amorphous InGaZnO4 of low density (4.75 g/cm³), O atom (of a hydroxyl; neighbours Ga at 2.04 Å (which has 5 O), In at 2.26 Å (5 O), In at 2.42 Å (6 O); H at 0.976 Å; 0.98 Å from the defect) at interstitial H (charge +1; as a hydroxyl; nearest metals Ga at 2.5 Å, In at 2.8 Å, In at 2.9 Å, In at 3.0 Å and In at 3.0 Å) / LAK on r2SCAN geometries (remark: such values missed their lab check; a learned potential made the glass; includes a lasting rearrangement of the glass) / quadrupole coupling C_Q of ¹⁷O -5.61 MHz / field-gradient asymmetry η 0.38